Formula; Symmetry; Functional; Result
FeAuF6; R32; HSE06; calculated least direct gap 3.23 eV
Cu2Au2TiO4; P4_2/n; r²SCAN+U; calculated least direct gap 1.02 eV
Li5V3O6F2; Pmma; r²SCAN+U; calculated least direct gap 0.97 eV
Cu4ZnS3; C2; HSE06; calculated least direct gap 1.69 eV
Cs31Ti8O31; P1; r²SCAN+U; calculated least direct gap 2.27 eV
Pb2TiO6; Pbcn; r²SCAN+rVV10; calculated least direct gap 1.21 eV
K3Ag3P2; R-3m; HSE06; "calculated least direct gap 1.73 eV; calculated band gap with spin-orbit coupling 1.70 eV"
Na6Cd2O2(O2)3; P3m1; HSE06; "calculated least direct gap 1.84 eV; calculated band gap with spin-orbit coupling 1.83 eV"